Calculated properties

* Be22W(110) (space group Fd-3m, #227), 2 Be termination above 2 Be and 2 Be and, on the other side, 5 Be termination above WBe6: DFT-r2SCAN mean E_surf 2.53 J/m², isotropic part of the mean tensile surface stress 1.6 N/m
* CuBaSF(101) (space group P4/nmm, #129), S termination above CuF, from the bulk band edges: DFT-r2SCAN CBM depth below vacuum 1.9 eV
* VAlO4 (space group C2/m, #12), Mg-on-Al substitution (Mg_{Al}): DD-RSH-CAM (+1/0) charge transition level above the VBM 1.35 eV, (+1/0) charge transition level below the CBM 3.72 eV, (0/-1) charge transition level above the VBM 1.68 eV, (0/-1) charge transition level below the CBM 3.39 eV
* full-Heusler AlNbFe2(100), half a plane of Fe termination above NbAl, from the bulk band edges: DFT-r2SCAN CBM depth below vacuum 3.6 eV
* FePd3 (space group I4/mmm), (112) surface, ending in FePd3 over FePd3: DFT-r2SCAN m_loc of the uppermost Fe sites 3.55 μB, m_loc of the uppermost Pd sites 0.26 μB
* Ga2Rh3Ni(11-20) (space group P-3m1, #164), Ga2Rh3Ni termination above Ga2Rh3Ni: DFT-r2SCAN work function 4.8 eV
* NiS3O9(010) (space group Cc, #9), half a plane of Ni termination above O, from the bulk band edges: DFT-HSE06 CBM depth below vacuum 5.9 eV
* ZnSr2O3 (space group Pnma, #62), O interstitial (O_{i}): r2SCAN with HSE06 band edges (remark: further charges may be stable) zero-phonon line (ZPL) for hole capture at q = -2 2.67 eV, Franck–Condon shift for hole capture at charge -2 1.04 eV, average vibrational quantum for hole capture by a center of charge -2 38 meV, Huang–Rhys factor S (lower bound, hole capture, q = -2) 27.4, crossing-point barrier for nonradiative multiphonon hole capture by the center in charge state -2 0.64 eV, photoluminescence peak energy for radiative recombination of a valence-band hole with the defect in charge state -2 1.63 eV